Computed values

At the r2SCAN on PBEsol geometries level, randomly located hydrogen interstitial defects (H_i) in Co [P6₃/mmc] (c = 12.0/100 per lattice site, FM starting guess) (remark: this functional tends to overestimate metals' moments) shows a mean absolute local magnetic moment of 1.56 μ_B and a maximum magnitude of the on-site magnetic moment of 1.85 μ_B.